Computed values

amorphous ZrO2, reaction Zr-O + H2 → Zr-H + H-O of one molecule with one Zr-O bond, at one 2.12 Å bond picked as typical, with the attacked Zr bonded to 7 O, and the leaving O to 3 Zr at angles of 107° and 108° to the bond, before the molecule comes; r2SCAN+rVV10 (remark: a learned potential made the glass); q_Bader(attacked Zr) 2.68 e; AIM charge on the departing oxygen atom -1.30 e